{"compound": "Mo5RuAgAl", "space_group": "Pmm2", "system": "substitutional Si on the Al site, 1 out of 4", "method": "optPBE-vdW", "remark": "doubtful: it includes the strain energy of another functional's geometry", "substitution energy E_sub [eV]": 0.1}
{"compound": "stannite Cu2ZnGeTe4", "system": "substitutional Ag on the Cu site, 1 out of 8", "method": "DFT-LDA", "remark": "doubtful: it includes the strain energy of another functional's geometry", "substitution energy E_sub [eV]": 0.3}
{"compound": "Rh7Co", "space_group": "Fm-3m", "system": "substitutional Fe on the Co site, 1 out of 4", "method": "SevenNet-l3i5 (machine-learned potential)", "remark": "not the ground state", "substitution energy E_sub [eV]": 0.0}
{"compound": "In7GaP6Sb2", "space_group": "Cm", "system": "substitutional Hg on the In site (site 4 of 5), 1 out of 14", "method": "HSE", "remark": "doubtful: it includes the strain energy of another functional's geometry", "substitution energy E_sub [eV]": 1.5}
{"compound": "Sr3Fe2CoO9", "space_group": "P-3m1", "system": "Ca substituting for Sr (site 2 of 2), 1 in 9", "method": "r²SCAN", "substitution energy E_sub [eV]": 0.2}
{"compound": "Pt9Sn2Sb", "space_group": "P4/mmm", "system": "Ir substituting for Pt (site 2 of 4), 1 in 18", "method": "GGA-PBEsol", "substitution energy E_sub [eV]": 0.5}
{"compound": "ZrPdSi", "space_group": "Pnma", "system": "substitutional Zn on the Pd site, 1 out of 8", "method": "DFT-LDA", "remark": "doubtful: it includes the strain energy of another functional's geometry", "substitution energy E_sub [eV]": 1.5}
{"compound": "SnS2", "space_group": "R-3m", "system": "substitutional Ca on the Sn site (site 2 of 2), 1 out of 12", "method": "rVV10", "remark": "doubtful: this method may have relaxed the cell to another structure than the given one", "substitution energy E_sub [eV]": -0.6}
{"compound": "TiNiAl5", "space_group": "R3m", "system": "Si substituting for Al (site 5 of 5), 1 in 20", "method": "GGA-PBEsol", "substitution energy E_sub [eV]": -0.1}
{"compound": "Nb4Mo3Rh", "space_group": "Pmmm", "system": "substitutional Sc on the Nb site (next to 4 Mo and 4 Rh), 1 out of 16", "method": "rev-vdW-DF2", "remark": "doubtful: it includes the strain energy of another functional's geometry", "substitution energy E_sub [eV]": -0.5}
{"compound": "MgCu2SbS4", "space_group": "I-42m", "system": "substitutional Li on the Cu site, 1 out of 8", "method": "GGA-PBEsol", "substitution energy E_sub [eV]": -1.6}
{"compound": "Y8GaTe4S3", "space_group": "R-3m", "system": "substitutional P on the Te site (site 1 of 2), 1 out of 8", "method": "GGA-PBEsol", "substitution energy E_sub [eV]": -0.4}
{"compound": "Hf3Ti2N5", "space_group": "I4/mmm", "system": "substitutional Pb on the Hf site (site 2 of 2), 1 out of 15", "method": "PET-OMat-S (machine-learned potential)", "substitution energy E_sub [eV]": 7.6}
{"compound": "Ba2TiRuO6", "space_group": "Cmmm", "system": "Cs substituting for Ba, 1 in 6", "method": "PET-OMat-S (machine-learned potential)", "substitution energy E_sub [eV]": 4.1}
{"compound": "KSnFI2", "space_group": "P21/m", "system": "Te substituting for I (5-fold site), 1 in 12", "method": "HSE06+D3(BJ)", "remark": "doubtful: it includes the strain energy of another functional's geometry", "substitution energy E_sub [eV]": 2.2}
{"compound": "A15 Nb3Sn", "system": "substitutional Sb on the Nb site, 1 out of 24", "method": "GGA-PBEsol", "substitution energy E_sub [eV]": 0.3}
{"compound": "SrSnO3", "space_group": "Imma", "system": "substitutional Fe on the Sn site, 1 out of 6", "method": "r²SCAN", "substitution energy E_sub [eV]": 1.9}
{"compound": "C11b Ti2Pd", "system": "substitutional Zr on the Ti site, 1 out of 18", "method": "GGA-PBEsol", "substitution energy E_sub [eV]": 0.2}
{"compound": "Ga3AlAs4", "space_group": "P-4m2", "system": "substitutional S on the As site (next to 2 Al and 2 Ga), 1 out of 16", "method": "GGA-PBEsol", "remark": "doubtful", "substitution energy E_sub [eV]": 0.0}
{"compound": "BaSiP2O8", "space_group": "C2/m", "system": "Sb substituting for P, 1 in 8", "method": "r2SCAN+D3(BJ)", "remark": "doubtful: the cell isn't fully relaxed", "substitution energy E_sub [eV]": 5.7}
{"compound": "Ga5AlN3As3", "space_group": "P3m1", "system": "substitutional Sn on the Ga site (site 5 of 5), 1 out of 15", "method": "r²SCAN", "substitution energy E_sub [eV]": 2.0}
{"compound": "Cu2ZnSnS4", "space_group": "Pmn21", "system": "O substituting for S (site 3 of 3), 1 in 16", "method": "GGA-PBEsol", "remark": "doubtful: this method may have relaxed the cell to another structure than the given one", "substitution energy E_sub [eV]": -0.5}
{"compound": "SrNi3Al2", "space_group": "P6/mmm", "system": "substitutional Ge on the Al site, 1 out of 12", "method": "HSE", "substitution energy E_sub [eV]": -0.1}
{"compound": "FrVN2", "space_group": "Fd-3m", "system": "substitutional Nb on the vanadium site, 1 out of 8", "method": "r2SCAN+SOC", "substitution energy E_sub [eV]": -0.3}